According to r²SCAN, a defect pair of substitutional Ti on the Si site and substitutional Ge on the Si site in 4H-silicon carbide (P6_3mc) (4H, 0 charge state, two Si sites coordinated by 4 C (1.89–1.90 Å) and by 4 C (1.88–1.89 Å) respectively) (remark: such values missed their lab check) has a defect-induced change in the 1s binding energy of one carbon atom 1.2 Å from the center of the defect (initial-state model, relative to the perfect crystal) of -0.15 eV, a mean C 1s BE shift vs. defect-free bulk in the initial-state approximation (2 atoms 2.5 Å from the defect centre, lower-valued of 2 groups at this distance) of -0.35 eV, a mean C 1s BE shift vs. defect-free bulk in the initial-state approximation (2 atoms 2.5 Å from the defect centre, higher-valued of 2 groups at this distance) of 0.15 eV, an initial-state C 1s BE shift vs. pristine bulk (one atom at 3.4 Å from the defect center, lower-valued of 2 distinct environments there) of -0.36 eV, a C 1s BE shift vs. defect-free bulk in the initial-state approximation (single atom 3.4 Å from the defect centre, higher-valued of 2 environments at this distance) of 0.15 eV and a defect-induced change in the 2p binding energy of one silicon atom 3.5 Å from the center of the defect (initial-state model, relative to the perfect crystal) of -0.03 eV. According to r²SCAN, a defect pair of substitutional Ge and substitutional Be in diamond (carbon) (net charge 0 e) (remark: such values missed their lab check; one k-point can split like atoms by about 0.3 eV) has an initial-state C 1s core-level binding-energy shift relative to the perfect crystal, averaged over 3 atoms 1.7 Å from the defect center of -1.04 eV, an initial-state C 1s core-level binding-energy shift relative to the perfect crystal, averaged over 3 atoms 2.5 Å from the defect center of -1.12 eV, an initial-state C 1s core-level binding-energy shift relative to the perfect crystal, averaged over 3 atoms 2.7 Å from the defect center of 0.64 eV, an initial-state C 1s core-level binding-energy shift relative to the perfect crystal, averaged over 2 atoms 2.9 Å from the defect center of -0.13 eV and an initial-state C 1s core-level binding-energy shift relative to the perfect crystal, averaged over 3 atoms 3.2 Å from the defect center of 0.44 eV.